Simulation summary

## tetragonal Na3TaS4 (sodium tetrathiotantalate) (space group I-42m, tetragonal)
r²SCAN results
hole mass (harmonic mean over directions): 3.631 m_e

## Rb2SrSe2O8 (space group R-3m)
MS1 results
remark: doubtful
hole mass (harmonic mean over directions): 6.518 m_e

## trigonal Ba3Hf2PbO9 (space group P-3m1, trigonal)
TM results
remark: doubtful
hole mass (harmonic mean over directions): 1.221 m_e

## K6Au2Se3S (space group R3)
r2SCAN+D3(BJ)-ATM results
remark: doubtful
hole mass (harmonic mean over directions): 2.665 m_e

## tetragonal Ga2AlPAs2 (space group I-4m2, tetragonal)
SCAN+rVV10 results
hole mass (harmonic mean over directions): 0.194 m_e

## cubic Cs3TeO4H (space group P-43m, cubic)
AM05 results
hole mass (harmonic mean over directions): 0.725 m_e
shear modulus (Hill average): 8.59 GPa
Young's modulus (Hill average): 21.92 GPa
elastic constant C11: 26.10 GPa
elastic constant C12: 11.37 GPa

## triclinic Cu4Zn2SiGeSe5S3 (space group P1, triclinic)
r²SCAN results
hole mass (harmonic mean over directions): 0.435 m_e
highest zone-centre vibration of the computed cell: 470.9 cm⁻¹
energy of mixing from Cu4Zn2Si2Se5S3 and Cu4Zn2Ge2Se5S3 in the P1 structure: -0.876 meV/atom

## orthorhombic Al3InO4 (space group Amm2, orthorhombic)
r²SCAN results
hole mass (harmonic mean over directions): 0.985 m_e
highest zone-centre vibration of the computed cell: 725.0 cm⁻¹

## trigonal BaSrAg2P2 (space group P-3m1, trigonal)
r²SCAN results
hole mass (harmonic mean over directions): 0.121 m_e
shear modulus (Hill average): 37.98 GPa
Young's modulus (Hill average): 93.78 GPa
elastic constant C11: 131.5 GPa
elastic constant C12: 40.72 GPa

## monoclinic Cs2Au2Zn2Te3Se (space group Cm, monoclinic)
BEEF-vdW results
hole mass (harmonic mean over directions): 0.675 m_e
energy of mixing from CsAuZnSe2 and CsAuZnTe2 in the Cmme structure: 3.124 meV/atom

## cubic ScPtP (space group F-43m, cubic)
GGA-PBEsol results
remark: doubtful: the gap is so narrow that the bands may be inverted
hole mass (harmonic mean over directions): 0.117 m_e

## monoclinic Y2C3N6 (space group C2/m, monoclinic)
vdW-DF-C09 results
remark: doubtful
hole mass (harmonic mean over directions): 1.415 m_e

## tetragonal Li7O2I3 (space group I4/mmm, tetragonal)
WC results
hole mass (harmonic mean over directions): 1.911 m_e

## tetragonal In3CuCl4 (space group I-42m, tetragonal)
mBEEF results
hole mass (harmonic mean over directions): 2.978 m_e

## rhombohedral MgCd4S2Se3 (space group R3m, rhombohedral)
GGA-PBEsol results
hole mass (harmonic mean over directions): 0.250 m_e
shear modulus (Hill average): 16.15 GPa
Young's modulus (Hill average): 44.06 GPa
elastic constant C11: 80.98 GPa
elastic constant C12: 43.09 GPa

## Pb4GeTe5 (space group Immm)
r²SCAN results
remark: doubtful
hole mass (harmonic mean over directions): 0.111 m_e

## monoclinic Y2SSe2 (space group C2/m, monoclinic)
r²SCAN results
hole mass (harmonic mean over directions): 0.506 m_e

## trigonal Cd3ZnSTe3 (space group P3m1, trigonal)
TASK results
hole mass (harmonic mean over directions): 0.343 m_e

## monoclinic Li2PbGeTe3Se (space group Cm, monoclinic)
MS2 results
remark: doubtful
hole mass (harmonic mean over directions): 0.551 m_e

## tetragonal Li2YGaTe4 (space group I-4, tetragonal)
r²SCAN results
remark: doubtful
hole mass (harmonic mean over directions): 2.801 m_e

## InCdBiBr5Cl (space group P1)
GGA-PBEsol results
hole mass (harmonic mean over directions): 0.645 m_e
shear modulus (Hill average): 5.33 GPa
Young's modulus (Hill average): 14.42 GPa
highest zone-centre vibration of the computed cell: 192.0 cm⁻¹
energy of mixing from InCdBiCl6 and InCdBiBr6 in the P312 structure: 0.542 meV/atom
Poisson's ratio (Hill average): 0.352

## RbZnI3 (space group Cmc21)
GGA-PBEsol results
remark: doubtful
hole mass (harmonic mean over directions): 1.439 m_e

## tetragonal Ga4Al2P3As3 (space group P-4m2, tetragonal)
TASK results
hole mass (harmonic mean over directions): 0.247 m_e

## SnGe3Se4 (space group Pm)
LDA results
hole mass (harmonic mean over directions): 0.394 m_e
shear modulus (Hill average): 24.62 GPa
Young's modulus (Hill average): 61.34 GPa
Poisson's ratio (Hill average): 0.246

## monoclinic Li2CdSiS3Te (space group Cm, monoclinic)
MS1 results
hole mass (harmonic mean over directions): 1.078 m_e

## trigonal SrPtWO6 (space group P312, trigonal)
MN15-L results
hole mass (harmonic mean over directions): 1.469 m_e

## orthorhombic Ga2Al2BN5 (space group Imm2, orthorhombic)
TASK results
hole mass (harmonic mean over directions): 0.704 m_e

## rhombohedral CaCdBr2 (space group R-3m, rhombohedral)
GGA-PBEsol results
hole mass (harmonic mean over directions): 0.699 m_e
elastic constant C11: 20.33 GPa
elastic constant C12: 4.42 GPa
elastic constant C13: 0.77 GPa
elastic constant C33: 7.76 GPa

## triclinic B6As3PSb2 (space group P1, triclinic)
r2SCAN+D3(BJ)-ATM results
hole mass (harmonic mean over directions): 0.231 m_e

## ZnHfN2 (space group R-3m)
GAM results
hole mass (harmonic mean over directions): 0.633 m_e
elastic constant C11: 390.1 GPa
elastic constant C12: 110.1 GPa
elastic constant C13: 72.94 GPa
elastic constant C33: 290.1 GPa

## orthorhombic ScInN2 (space group Pmm2, orthorhombic)
TASK results
remark: doubtful
hole mass (harmonic mean over directions): 0.781 m_e

## rhombohedral MgCd2ZnO4 (space group R3m, rhombohedral)
optB86b-vdW results
remark: doubtful: the gap is so narrow that the bands may be inverted
hole mass (harmonic mean over directions): 0.332 m_e